Calculated properties

crystal & space group & system & method & remark & result \\
\hline
unsupported 6-cation-layer ZrO₂ (001) slab cleaved from the antipolar Pbca phase & - & indexed on a 10.1 × 5.3 × 5.1 Å cell, bare, doped with 2 Gd for Zr and 1 O vacancy per 53 Å² cell, dopants in the second cation layer & one-shot HSE06 on r2SCAN+rVV10 orbitals and geometries & the same calculation in r2SCAN+rVV10 missed its lab check; the doped film is only metastable with the dopants in the middle; includes a rearrangement of a face with the dopants in the middle & energy of segregation from the middle of the film (negative if exothermic) -0.594 eV per Gd \\
reaction MoHCp(CO)3* + H* → MoH(CO)3* + CpH* on Mo(110) precovered with 11.4 H per nm² & - & 1.75 nm² cell & rev-vdW-DF2 & this method missed its lab check on clean surfaces' barriers; the barrier may be far too high, as the path may not begin at the reactant's lowest pose; the path's real top is probably higher; only an estimate, as no saddle converged; the clean surface's cell may differ in width; the clean surface's value is doubtful & transition-state destabilisation relative to the clean surface, both energies referenced to the gas (positive = less stable) 1.72 eV \\
a-Al₂O₃-coated a-InGaZnO₄ & - & Al atom (bonded to 5 O at 1.72 to 1.95 Å; 2.5 Å from the defect's centre; 3.3 Å into the amorphous Al2O3 from the interface) at an O vacancy with added S (charge +4; 5.3 Å into the amorphous Al2O3 from the interface) in a stack & PBEsol ΔSCF on HSE06 geometries & atoms' shifts narrowly missed their lab check; one small model of the interface; includes a wider rearrangement of the stack; atoms move off their sites; the frozen core made Al's shifts 12% off in test molecules & Al 2p binding energy shift relative to the average inside the defect-free amorphous Al₂O₃ 1.95 eV; Al 2p core-level shift in the initial-state approximation, relative to the average for atoms inside the amorphous Al₂O₃ in the absence of the defect 2.00 eV; final-state contribution to the Al 2p core-level shift relative to the mean line inside defect-free amorphous Al₂O₃ -0.05 eV \\
gaseous MgCl(NiPr2) & - & name: chloro(diisopropylamido)magnesium & binary-encounter-Bethe (BEB) theory on Hartree-Fock orbitals with an ωB97M-V threshold & not checked against measurements & electron energy at the peak of the ionisation cross section 72 eV \\
Ge(100)-(2×1) fully covered by OH–Ge–Ge–H dimers, all oriented the same way within the row & - & etch step (*Ge)2(*GeH)Ge(OH) + HBr(g) → (*Ge)2(*GeH)GeBr + H2O(g) (HBr replacing OH), at the Ge that starts bonded to O at 1.80, Ge at 2.44, Ge at 2.45 and Ge at 2.52 Å, whose 1.80 Å bond breaks, 1.28 nm² cell & r2SCAN+rVV10 & its k-points omit Γ, so the gap may be too wide & position of the slab's highest filled level prior to reaction, with the vacuum level set to zero -5.08 eV; pre-reaction lowest unoccupied energy level of the slab with respect to vacuum -3.68 eV; vacuum-referenced energy of the slab's highest occupied state after reaction and desorption of any volatile product -5.35 eV; lowest unoccupied energy level of the slab relative to vacuum after the reaction step and removal of any gaseous product -3.96 eV \\
fluorinated monoclinic ZrO₂(-111) (F: 18.0 nm⁻²) & - & etch step HCl(g) → Cl (on 1 Zr) + H (on 1 O), with the surface's Zr-F, Zr-F and Zr-F formed, and F-Zr, Zr-F and Zr-F parted (HCl splitting its H-Cl bond, starting over Zr and O), 1.33 nm² cell & r2SCAN+rVV10 & the saddle covers only a later part of the step; the surface is metastable, as it has a lower form & scissile Cl–H bond length in the transition structure 1.59 angstrom; lower limit of the transition-state imaginary vibrational frequency 531 cm^-1 \\
interstitial O near the interface of amorphous HfO2 on amorphous In2O3 & - & 2.9 Å into the amorphous In2O3 from interface 2, bonded to 1 Hf + 2 In at charge +1, bonded to 4 In at charge -2, Fermi level at the VBM of amorphous In2O3, against O2 molecules & r²SCAN & one site in one model; its depth differs with its charge; not checked against measurements & ΔH_f (q = -1) 2.29 eV \\
bare Ta(110) substrate & - & ordered monolayer of the carboxylic acid C7H6O2 (R-COOH → RCOO* + ½ H2, R = phenyl), 5.21 molecules per nm², 2 per cell & optB88-vdW on rev-vdW-DF2 geometries & not checked against measurements; a carboxylate has bent over, and binds through its carbon too & average reaction energy per adsorbate (uncoated surface and gas as reference, negative = favourable) -3.31 eV \\
Cu deposition on the (111) face of Cu via thermal ALD half-cycles of Cu(acac)2 and SiH(CH₃)₃ & - & doses: 10 Pa for 2 s then 100 Pa for 10 s, with 5 s purges, acac: acetylacetonate & a mean-field microkinetic model on optB88-vdW//rev-vdW-DF2 (worse than guessing on published processes) & this model missed its lab check; the precursor already loosens a ligand as it lands; the model has no sink for the precursor's carbon, so any that stays limits growth; no sign that the precursor is stable & upper edge of the ALD window within the scanned range of 50 to 400 °C 175 °C \\
polar orthorhombic (Pca21) ZrO₂ with Y on 3.12% of the cation sites and Cl on 1.56% of the anion sites & - & stress-free, one quasi-random Zr31YO63Cl cell, uniform polarization reversal through the tetragonal structure & r2SCAN+rVV10 & this method missed its lab check; real films switch at far lower fields & forward intrinsic coercive field (maximum-slope estimate from the switching path) 11.5 MV/cm; intrinsic coercive field for backward switching, from the steepest slope of the energy path 10.8 MV/cm \\
bare Al(111) & - & band of the antisymmetric C-H stretch of CH3 bonded to N (2 modes per cell) at the reacting site after the step SiMe3(NMe2) → SiMe3* + NMe2*, 1.1 nm² cell & PBEsol & not checked against measurements; the product may have lower forms & IR intensity per cell with the field normal to the surface 14 km/mol \\
aluminum nitride (AlN) & P6₃mc & (0001)-oriented surface, wurtzite structure, 19.9 Å slab, relaxed in the 1×1 cell, cut between atomic planes 1.90 Å apart, with Al outermost on one side and N on the other & r²SCAN & may depend on the slab's thickness & work function (on the side cut with Al outermost) 4.17 eV; work function (on the side cut with N outermost) 5.81 eV \\
solid Cd(C8H18O4)(hfac)2 (C8H18O4 has SMILES COCCOCCOCCOC) & - & molecular crystal, space group Pna21, 4 formula units per primitive cell & r2SCAN+rVV10//rev-vdW-DF2 & the same calculation in rev-vdW-DF2 missed its lab check on differences between like compounds; melting and decomposition are ignored; a very soft mode may overstate the entropy and pressure & log10 VP (Pa, 25 °C) -7.4; log10 VP (Pa, 75 °C) -3.6; log10 VP (Pa, 125 °C) -0.8; log10 VP (Pa, 175 °C) 1.4; subl. temp. (VP = 1 mmHg) 469 K \\
MoP(PF₃)₄(ad) → Mo(PF₃)₄(ad) + P(ad) on β-Mo₂N(001) (Mo/N-terminated) & - & - & harmonic transition-state theory on r2SCAN+rVV10//rev-vdW-DF2 & the same calculation in rev-vdW-DF2 missed its lab check on barriers; only an estimate, as no saddle converged & log10 of the backward rate constant in site⁻¹ s⁻¹ at 300 °C and unit coverages 3.0 \\
amorphous In-Zn oxide (In:Zn = 1:3) & - & O atom (bonded to 1 In and 3 Zn at 1.96 to 2.14 Å), defect-free, quenched sample 6 & r²SCAN & such values missed their lab check; a learned potential made the glass & ¹⁷O NMR quadrupolar coupling parameter C_Q -2.93 MHz; electric-field-gradient (EFG) asymmetry η 0.32 \\
product complex of the gas-phase protolysis Ru(Me-amd)2(CO)2 + HCl → Ru(Me-amd)Cl(CO)2 + HMe-amd & - & singlet; HMe-amd: N,N'-dimethylacetamidine, Me-amd: N,N'-dimethylacetamidinate & PBE0-D3(BJ)//ωB97X-D3(BJ) & not checked against measurements & H_rel (298 K, separated reactants as zero) -123.2 kJ/mol \\
intermetallic ScAl & Pm-3m & vacancy-mediated tantalum diffusion, on Al's site, paired with a vacancy of Al & optB86b-vdW on r2SCAN geometries & not checked against measurements & solute–vacancy binding energy (positive = attractive) -0.14 eV \\
fourth transition state in the aqueous cleavage of the Si-O bond of SiF3-OAl(OH)2(H2O) (a cluster model of a silicate of Al) by HF & - & 3 further explicit waters, etchant at 1 mol/L, associative path; at this point: H transfer & B3LYP-D4/C-PCM & - & Si–O distance to the leaving group 1.850 angstrom; imag. freq. (abs. value) 576 cm^-1 \\
grain boundary diffusion of Ge along the Σ5 (310)[001] symmetric tilt grain boundary in fcc Rh & - & - & RPBE & the same calculation in r2SCAN missed its lab check; may depend on the cell's width & [001] diffusion activation energy, migration plus any defect formation 1.72 eV; [1-30] diffusion activation energy, migration plus any defect formation 1.61 eV; activation energy difference relative to bulk diffusion, along the easiest direction -1.26 eV; E_a,gb(min) − E_a,bulk + ΔE_seg -1.84 eV \\
wurtzite GaN & P6₃mc & substitutional indium impurity at the gallium site adjacent to a substitutional calcium impurity at the gallium site, charge +1, spin 1, about Cs symmetry, nucleus: Ca with 5 N at 2.19 to 2.90 Å, part of the defect, 2.26 Å from the atom with the most spin & HSE06 & the isotropic part lacks core polarization & Ca-43 hyperfine principal value with the smallest modulus -10.7 MHz; intermediate-magnitude principal value of the ⁴³Ca hyperfine tensor -16.9 MHz; ⁴³Ca principal hyperfine constant A_3 (largest in magnitude) -22.7 MHz \\
monoclinic HfO₂ & - & substitutional arsenic impurity at the hafnium site, charge +1, no free-carrier scattering, 1e20 defects/cm³, averaged over directions & PBEsol (partly with r2SCAN force constants) + T-matrix and Boltzmann transport & the same calculation in r2SCAN missed its lab check on dopants that give free carriers; the defect's scattering is probably a little low; the host's anharmonic force constants fit less well than usual & lattice thermal conductivity at 300 K with defect scattering from force-constant changes only 11.3 W/m·K \\
gas-phase reaction InH2(SiH3) → InH(SiH3) + H & - & - & a collision-limit estimate on PBE0-D3(BJ) & not checked against measurements & log10 of an upper bound on the high-pressure rate constant in s⁻¹ at 200 °C -14.5; log10 of an upper bound on the high-pressure rate constant in s⁻¹ at 300 °C -9.1; log10 of an upper bound on the high-pressure rate constant in s⁻¹ at 400 °C -5.3 \\
Pt on Si's site with added H near the interface of SiO2 on Si(001) (model 3) & - & 3.4 Å into the Si from interface 1 & HSE06 & one site in one model; shallow levels aren't counted; the passivant doesn't stay bonded at the defect & thermodynamically stable charge state with the Fermi level at the Si valence band maximum 1 e; q(E_F = E_C), Si -1 e \\
amorphous InGaZnO4 of low density (5.24 g/cm³) & - & In atom (bonded to 5 O; 3.59 Å from the defect) at an O vacancy holding one H (charge -1; as H on metal; the missing O was bonded to 1 In, 1 Ga and 1 Zn; nearest metals Ga at 1.5 Å, Zn at 1.7 Å, In at 2.3 Å, Zn at 3.0 Å and Zn at 3.3 Å) & r²SCAN & not checked against measurements; a learned potential made the glass; it may ionize in a larger cell; metals trap two of the electrons, and in HSE06 such forms are almost never as stable as charge +1; without the cell's charged background, about 0.2 eV higher per unit of positive charge; with the core hole its sign may differ & initial-state chemical shift of the In 1s binding energy from its mean in the defect-free film -0.07 eV; initial-state ΔBE(In 1s) vs. the same atom without the defect -0.04 eV \\